formula  symmetry  system  functional  remark  result
CaAl2Te4  P4/nbm  at 600 K  r²SCAN+rVV10  -  a-axis lattice thermal conductivity 0.66 W/mK; κL along b 0.66 W/mK; lattice thermal conductivity along the c axis 1.4 W/mK
trigonal potassium hexafluorogermanate  -  free carriers (electrons)  r²SCAN with spin–orbit coupling  -  900 K Seebeck coefficient when doped to 1e+18 carriers per cubic centimeter -583 μV/K; 900 K Seebeck coefficient when doped to 1e+19 carriers per cubic centimeter -386 μV/K; 900 K Seebeck coefficient when doped to 1e+20 carriers per cubic centimeter -197 μV/K; 900 K Seebeck coefficient when doped to 1e+21 carriers per cubic centimeter -61 μV/K
monoclinic AgCu2F8Pd  C2/m  -  r2SCAN  without LO-TO splitting  highest Γ-point phonon frequency 480 cm-1
BaBe2(BO3)2  Fddd  electrons  HSE06 with spin–orbit coupling  -  900 K Seebeck coefficient when doped to 1e+18 carriers per cubic centimeter -609 μV/K; 900 K Seebeck coefficient when doped to 1e+19 carriers per cubic centimeter -413 μV/K; 900 K Seebeck coefficient when doped to 1e+20 carriers per cubic centimeter -236 μV/K; 900 K Seebeck coefficient when doped to 1e+21 carriers per cubic centimeter -110 μV/K
monoclinic Ba3LaS4  P2/c  -  r²SCAN+rVV10  -  phonon free energy at 50 K 26 meV/atom; phonon free energy at 100 K 21 meV/atom; phonon free energy at 200 K -1 meV/atom; phonon free energy at 298 K -35 meV/atom; phonon free energy at 600 K -181 meV/atom; phonon free energy at 1000 K -434 meV/atom
PbSb2O6-type strontium metaantimonate  -  -  r2SCAN  -  electron polaron coupling constant α 2.04; e⁻ polaron binding energy 119 meV; polaron effective mass m*p (electron) 0.62 m_0; hole–LO-phonon Fröhlich coupling αh 6.62; mean longitudinal optical phonon energy 57 meV
trigonal Al2CaSi2  P-3m1  p-type transport  r²SCAN with spin–orbit coupling  The undoped crystal's own electrons and holes change the coefficient by 10 μV/K or more up to 10²⁰ per cm³ at 300 K, up to 10²⁰ at 600 K and up to 10²¹ at 900 K, and the second set's often at heavier doping and lower temperature too. Those values, of which some even have their sign reversed, hang on the overlap, and on giving electrons and holes the same relaxation time. r2SCAN can close a real gap. HSE06 gives these bands no gap  300 K Seebeck coefficient when doped to 1e+18 carriers per cubic centimeter -25 μV/K; 300 K Seebeck coefficient when doped to 1e+19 carriers per cubic centimeter -25 μV/K; 300 K Seebeck coefficient when doped to 1e+20 carriers per cubic centimeter -17 μV/K; 300 K Seebeck coefficient when doped to 1e+21 carriers per cubic centimeter 28 μV/K
tetragonal HfPd4Sb4Zr2  I-42m  -  HSE06 with spin–orbit coupling  -  thermopower S (undoped, T = 600 K) -128 μV/K; thermopower S (undoped, T = 900 K) -81 μV/K
tetragonal Cr2Si2Y  I4/mmm  -  r2SCAN  -  root-mean-square displacement of yttrium along the c axis at 298 K 0.071 Å; root-mean-square displacement of yttrium perpendicular to the c axis at 298 K 0.067 Å; root-mean-square displacement of chromium along the c axis at 298 K 0.063 Å; root-mean-square displacement of chromium perpendicular to the c axis at 298 K 0.077 Å; root-mean-square displacement of silicon along the c axis at 298 K 0.071 Å; root-mean-square displacement of silicon perpendicular to the c axis at 298 K 0.074 Å
rhombohedral NaS2Tl  R-3m  -  r2SCAN  -  mean Na on-site force constant 30 N/m; mean Tl on-site force constant 92 N/m; mean S on-site force constant 76 N/m
C14 Laves phase HoRe2  -  -  r2SCAN  -  phonon free energy at 50 K 23 meV/atom; phonon free energy at 100 K 18 meV/atom; phonon free energy at 200 K -5 meV/atom; phonon free energy at 298 K -40 meV/atom; phonon free energy at 600 K -192 meV/atom; phonon free energy at 1000 K -452 meV/atom
orthorhombic potassium cadmium trichloride  Pnma  for T = 300 K  r²SCAN+rVV10  -  cubic anharmonic force as a percentage of the harmonic force at classical thermal displacements 27; 4ph percentage of the scattering rate of heat-carrying modes 12; percentage contribution of tunneling to thermal conductivity 26